First-principles data

| crystal | symmetry | method | interband ε2 averaged over 800–2500 nm |
|---|---|---|---|
| La2Pd6B | R-3m | DFT (r2SCAN) | 29 |
| Hf₃GaC | Cmcm, #63 | DFT (r2SCAN) | 16 |
| VCrMn₂ | P4/mmm, #123 | DFT (r2SCAN) | 13 |
| VRuIrPt | Pmmm, #47 | DFT (r2SCAN) | 65 |
| BaPd4Si4 | I4/m | DFT (r2SCAN) | 14 |
| Am₃Bi | P6₃/mmc, #194 | r2SCAN+rVV10 | 26 |
| Zr₃Ni₇As₄ | C2/m, #12 | DFT (r2SCAN) | 32 |
| La₃IrGa₃Sn₂ | P6̄2m, #189 | DFT (r2SCAN) | 23 |
| SrAg2Au3 | Cmcm | DFT (r2SCAN) | 33 |
| Ba₂Ni₂Ge₂N | C2/m, #12 | DFT (r2SCAN) | 28 |
| Y₈Sn₃SbTe₄ | R3̄m, #166 | r2SCAN+rVV10 | 8.5 |
| Ti₃Rh₂Pt₂ | C2/m, #12 | DFT (r2SCAN) | 40 |
| Sc₄MgIr₂Zn | R3̄m, #166 | DFT (r2SCAN) | 26 |
| Ti₂MnPtSb₂ | R3m, #160 | DFT (r2SCAN) | 9.0 |
| ZrPd6Te | P4/mmm | DFT (r2SCAN) | 28 |
| La₃Pt₂Sn₃ | Cmcm, #63 | DFT (r2SCAN) | 26 |
| HfGeSe | P4/nmm, #129 | DFT (r2SCAN) | 11 |
| RuRhPdPt | P4mm | DFT (r2SCAN) | 113 |
| TiVW₆ | P4/mmm, #123 | DFT (r2SCAN) | 33 |
| BaPt6B4 | P-3m1 | DFT (r2SCAN) | 9.7 |
| Li₂Ce₂Ge₃ | Cmcm, #63 | DFT (r2SCAN) | 18 |
| MnPtGa | P6̄m2, #187 | DFT (r2SCAN) | 20 |
| Ti2TaGe2 | P4/mbm | DFT (r2SCAN) | 33 |
| SrCu₂Al₅ | Immm, #71 | DFT (r2SCAN) | 21 |